Compound & Symmetry & System & Functional & Remark & v$_{F}$ (Fermi-surface average) [×10⁵ m/s] \\
\hline
LaRu3B2 & P6/mmm & r2SCAN structure & r2SCAN + spin-orbit coupling & - & 4.27 \\
La7Pd3 & P63mc & r2SCAN structure & r2SCAN + spin-orbit coupling & - & 2.01 \\
NbPt3 & P21/m & r2SCAN structure, axes a < b < c & r2SCAN + spin-orbit coupling & - & 3.38 \\
KZrS$_{2}$ & R-3m, #166 & r2SCAN lattice parameters and atomic positions & r2SCAN + spin-orbit coupling & the lattice has imaginary phonons at 295 K in one or more functionals & 5.40 \\
Mo$_{3}$S$_{3}$Br & R-3, #148 & r2SCAN lattice parameters and atomic positions & r2SCAN + spin-orbit coupling & - & 1.62 \\
Sr$_{2}$Nb$_{5}$O$_{9}$ & P4/mmm, #123 & r2SCAN lattice parameters and atomic positions & PBEsol & - & 5.64 \\
LuPt$_{2}$Si & Pnma, #62 & r2SCAN-relaxed structure, c < b < a & PBEsol & - & 4.30 \\
BaMgSi & P4/nmm, #129 & r2SCAN lattice parameters and atomic positions & LAK & its Fermi surface is small, so slight doping could change this greatly & 4.38 \\
Sr$_{3}$Ir$_{4}$Sn$_{4}$ & I-43m, #217 & r2SCAN lattice parameters and atomic positions & LAK & - & 2.79 \\
ScAu$_{2}$ & I4/mmm, #139 & r2SCAN lattice parameters and atomic positions & LAK & - & 7.10 \\
YNi2P2 & I4/mmm & r2SCAN structure & HSE06 & - & 7.48 \\
ScRh$_{6}$P$_{4}$ & P-6, #174 & r2SCAN lattice parameters and atomic positions & r2SCAN & - & 2.65 \\
NbPtSi & Pnma, #62 & r2SCAN cell and atomic positions, with c > a > b & r2SCAN + spin-orbit coupling & - & 3.01 \\
Ti$_{5}$Al$_{2}$C$_{3}$ MAX phase & - & r2SCAN lattice parameters and atomic positions & HSE06 & - & 5.66 \\
SnTa$_{3}$S$_{6}$ & P6$_{3}$/mcm, #193 & r2SCAN lattice parameters and atomic positions & r2SCAN + spin-orbit coupling & - & 4.22 \\
SrAlSi & P-6m2, #187 & r2SCAN lattice parameters and atomic positions & PBEsol & - & 6.07 \\
B32 LiIn & - & r2SCAN lattice parameters and atomic positions & HSE06 & the lattice has imaginary phonons at 295 K in one or more functionals & 7.93 \\
CaPb$_{3}$ & Pm-3m, #221 & r2SCAN lattice parameters and atomic positions & LAK & the lattice has imaginary phonons at 295 K in one or more functionals & 9.91 \\
Bi2PdO4 & I4cm & r2SCAN structure & LAK & it has a gap, or nearly one, in some functional, so may be no metal & 3.04 \\
Mg3In & R-3m & r2SCAN structure & LAK & - & 9.98 \\
PbTaS2 & P63/mmc & r2SCAN structure & HSE06 & - & 10.1 \\
Ta5B6 & Cmmm & r2SCAN structure, axes a < c < b & r2SCAN & - & 7.29 \\
V$_{3}$CP & Cmcm, #63 & r2SCAN cell and atomic positions, with b > c > a & r2SCAN & - & 3.15 \\
MoBe$_{12}$ & I4/mmm, #139 & r2SCAN lattice parameters and atomic positions & r2SCAN + spin-orbit coupling & - & 7.31 \\
Au3Cd5 & I4/mcm & r2SCAN structure & LAK & - & 12.5 \\
Nb$_{2}$Se$_{3}$ & P2$_{1}$/m, #11 & r2SCAN cell and atomic positions, with c > a > b & r2SCAN & - & 2.90 \\
bcc elemental magnesium & - & r2SCAN lattice parameters and atomic positions & HSE06 & the lattice has imaginary phonons at 295 K in one or more functionals & 13.9 \\
MoIr$_{3}$ & P6$_{3}$/mmc, #194 & r2SCAN lattice parameters and atomic positions & HSE06 & - & 6.50 \\
Zr$_{5}$Sn$_{3}$N & P6$_{3}$/mcm, #193 & r2SCAN lattice parameters and atomic positions & r2SCAN + spin-orbit coupling & - & 3.22 \\
Ti2Pd3 & Cmcm & r2SCAN structure, axes c < b < a & r2SCAN + spin-orbit coupling & - & 3.12 \\
IrO2 & P42/mnm & r2SCAN structure & PBEsol & - & 3.72 \\
CdMo6Se8 & R-3 & r2SCAN structure & HSE06 & - & 1.88 \\